Calculated properties

Task: estimate the HSE result for Ni5Si3 in P63/mcm.
Answer: D(E) averaged from about 0.4 eV below to about 0.4 eV above EF 0.249 states/eV per atom

Q: What does GGA-PBEsol give for LaAu6 in C2/c?
A: The D(E) averaged from about 0.4 eV below to about 0.4 eV above EF is 0.385 states/eV per atom, the G_VRH is 24.39 GPa, the Hill Young's modulus EH is 68.98 GPa, the Hill-averaged Poisson ratio is 0.414, the aggregate compressional wave velocity VP is 3.213 km s⁻¹ and the transverse sound velocity vt of the polycrystalline aggregate is 1.229 km s⁻¹.

Task: estimate the r2SCAN+rVV10 result for a neutral Ni-site vacancy (site 1 of 5) in FePt3Ni8 in P2/m (cell size N_atoms = 24).
Answer: D(E) averaged from about 0.4 eV below to about 0.4 eV above EF 0.978 states/eV per atom, near-EF spin polarization -65.91 %, total magnetization of the cell 20.82 Bohr magnetons and largest single-site spin moment (m_max) 3.325 Bohr magnetons

Task: estimate the optPBE-vdW result for EuPd5 in Cmmm.
Answer: D(E) averaged from about 0.4 eV below to about 0.4 eV above EF 2.082 states/eV per atom, near-EF spin polarization 63.07 % and largest single-site spin moment (m_max) 6.425 Bohr magnetons

Task: estimate the r²SCAN result for a neutral Ta vacancy (site 1 of 2) in HfTa2Nb3C6 in P3m1 (48-atom cell).
Answer: D(E) averaged from about 0.4 eV below to about 0.4 eV above EF 0.287 states/eV per atom

Q: What does HSE give for Ta16V2N9 in C2/m (intermediate pair)?
A: The D(E) averaged from about 0.4 eV below to about 0.4 eV above EF is 0.307 states/eV per atom.

Task: estimate the r²SCAN result for a Hf-on-Ti substitution in TiNi4Cu in F-43m (substitution level 1/4).
Answer: D(E) averaged from about 0.4 eV below to about 0.4 eV above EF 0.684 states/eV per atom

Q: What does WC give for Mg3WPt12 in P4/mmm?
A: The D(E) averaged from about 0.4 eV below to about 0.4 eV above EF is 0.696 states/eV per atom.

Task: estimate the vdW-DF-cx result for Ca5As3 in P63/mcm.
Answer: D(E) averaged from about 0.4 eV below to about 0.4 eV above EF 0.240 states/eV per atom

Task: estimate the r²SCAN result for a Pd-on-Ta substitution in TaCo2Al in Fm-3m (substitution level 1/8).
Answer: D(E) averaged from about 0.4 eV below to about 0.4 eV above EF 0.291 states/eV per atom, near-EF spin polarization 50.05 %, total magnetization of the cell 17 Bohr magnetons and largest single-site spin moment (m_max) 1.256 Bohr magnetons

Q: What does WC give for a Co-on-W substitution in WAl5 in P6322 (dopant: Co, 25%)?
A: The D(E) averaged from about 0.4 eV below to about 0.4 eV above EF is 0.332 states/eV per atom.

Q: What does DFT-LDA give for a N-on-S substitution in Ti5S4 in I4/m (substitution level 1/12)?
A: The D(E) averaged from about 0.4 eV below to about 0.4 eV above EF is 0.750 states/eV per atom.

Q: What does GGA-PBEsol give for a Zr-on-Y substitution in Mg5La2Y in C2/m (substitution level 1/4)?
A: The D(E) averaged from about 0.4 eV below to about 0.4 eV above EF is 0.859 states/eV per atom.

Q: What does r²SCAN give for SrPdNiSb2 in P4/nmm?
A: The D(E) averaged from about 0.4 eV below to about 0.4 eV above EF is 0.526 states/eV per atom.

Q: What does HSE12s give for a neutral Y-site vacancy in Y2ZnIn in Fm-3m (cell size N_atoms = 32)?
A: The D(E) averaged from about 0.4 eV below to about 0.4 eV above EF is 0.567 states/eV per atom.

Q: What does r2SCAN+SOC give for a neutral Sn vacancy in La3RhIn3Sn2 in P31m (27-atom cell)?
A: The D(E) averaged from about 0.4 eV below to about 0.4 eV above EF is 0.477 states/eV per atom.

Task: estimate the GGA-PBEsol result for MgScZn3 in P21/m.
Answer: D(E) averaged from about 0.4 eV below to about 0.4 eV above EF 0.515 states/eV per atom

Task: estimate the GGA-PBEsol result for a neutral Co-site vacancy in Ac2CoCuO6 in C2/m (cell size N_atoms = 40).
Answer: D(E) averaged from about 0.4 eV below to about 0.4 eV above EF 0.514 states/eV per atom, near-EF spin polarization -54.26 % and largest single-site spin moment (m_max) 1.282 Bohr magnetons

Q: What does GGA-PBEsol give for HfAg4 in I4/mmm (remark: doubtful: it relaxed to a cell whose proportions differ from the given one's by over 8%)?
A: The D(E) averaged from about 0.4 eV below to about 0.4 eV above EF is 0.521 states/eV per atom.

Q: What does vdW-DF-cx give for TiPtNi3Al5 in P1?
A: The D(E) averaged from about 0.4 eV below to about 0.4 eV above EF is 0.485 states/eV per atom.

Task: estimate the vdW-DF3-opt2 result for Cu2HgGeSe2Te2 in C2.
Answer: D(E) averaged from about 0.4 eV below to about 0.4 eV above EF 0.165 states/eV per atom

Q: What does MN15-L give for Ta substituting for V in V2PdAuS4 in P-3m1 (1 in 8)?
A: The D(E) averaged from about 0.4 eV below to about 0.4 eV above EF is 0.334 states/eV per atom.

Task: estimate the HSE result for Bi substituting for Cu in L11 PtCu in R-3m (1 in 16).
Answer: D(E) averaged from about 0.4 eV below to about 0.4 eV above EF 0.348 states/eV per atom

Q: What does GGA-PBEsol give for LaPt3Au in Imm2?
A: The D(E) averaged from about 0.4 eV below to about 0.4 eV above EF is 0.838 states/eV per atom, the G_VRH is 20.96 GPa, the Hill Young's modulus EH is 60.17 GPa, the highest Γ-point phonon frequency of the simulation cell is 198.3 cm-1, the Hill-averaged Poisson ratio is 0.435 and the aggregate compressional wave velocity VP is 3.382 km s⁻¹.